First-principles data

crystal & space group & theory & result \\
\hline
Ga2 La1 Rh1 Ru1 & I$\bar{4}$m2 & DFT (r2SCAN) & unscreened free-carrier plasma energy ħω_p 2.58 eV; lowest principal unscreened plasma frequency 2.41 eV; energy of the lowest plasmon mode 13.85 eV; −Re(ε)/Im(ε) at a wavelength of 633 nm 0.15; solar absorptivity of the opaque material 42 %; T$_{lum}$ (film thickness 10 nm) 25 % \\
Bi1 Mg1 Pd2 & Fm$\bar{3}$m & DFT (r2SCAN) & unscreened free-carrier plasma energy ħω_p 5.17 eV; energy of the lowest plasmon mode 12.43 eV; solar absorptivity of the opaque material 41 %; T$_{lum}$ (film thickness 10 nm) 22 %; mean imaginary part of the interband dielectric function from 800 to 2500 nm 29 \\
Al2 Cu4 Mg1 Zn1 & P4/mmm & DFT (r2SCAN) & unscreened free-carrier plasma energy ħω_p 7.78 eV; lowest principal unscreened plasma frequency 7.46 eV; energy of the lowest plasmon mode 15.24 eV; solar absorptivity of the opaque material 30 %; T$_{lum}$ (film thickness 10 nm) 15 %; spectral width of the indefinite-permittivity range 0.00 eV \\
Zr6RhAl2 & P-62m & DFT (r2SCAN) & unscreened free-carrier plasma energy ħω_p 3.74 eV; lowest principal unscreened plasma frequency 2.37 eV; energy of the lowest plasmon mode 15.62 eV; solar absorptivity of the opaque material 42 %; T$_{lum}$ (film thickness 10 nm) 21 %; spectral width of the indefinite-permittivity range 0.00 eV \\
Sc2ZnGa5 & Pbam & DFT (r2SCAN) & unscreened free-carrier plasma energy ħω_p 5.67 eV; lowest principal unscreened plasma frequency 5.44 eV; energy of the lowest plasmon mode 14.56 eV; −Re(ε)/Im(ε) at a wavelength of 633 nm 0.10; solar absorptivity of the opaque material 34 %; T$_{lum}$ (film thickness 10 nm) 9 % \\
Mg1 Sc3 & Immm & DFT (r2SCAN) & unscreened free-carrier plasma energy ħω_p 2.56 eV; lowest principal unscreened plasma frequency 2.20 eV; energy of the lowest plasmon mode 5.96 eV; −Re(ε)/Im(ε) at a wavelength of 633 nm 0.40; solar absorptivity of the opaque material 42 %; T$_{lum}$ (film thickness 10 nm) 30 % \\
Cu1 Sc2 Zn1 & P4/mmm & DFT (r2SCAN) & unscreened free-carrier plasma energy ħω_p 4.67 eV; lowest principal unscreened plasma frequency 4.22 eV; energy of the lowest plasmon mode 13.16 eV; −Re(ε)/Im(ε) at a wavelength of 633 nm 0.02; solar absorptivity of the opaque material 46 %; T$_{lum}$ (film thickness 10 nm) 39 % \\
As2 Ge1 Sc6 Te3 & C2/m & DFT (r2SCAN) & unscreened free-carrier plasma energy ħω_p 3.43 eV; lowest principal unscreened plasma frequency 2.64 eV; energy of the lowest plasmon mode 16.79 eV; solar absorptivity of the opaque material 61 %; T$_{lum}$ (film thickness 10 nm) 40 %; spectral width of the indefinite-permittivity range 0.15 eV \\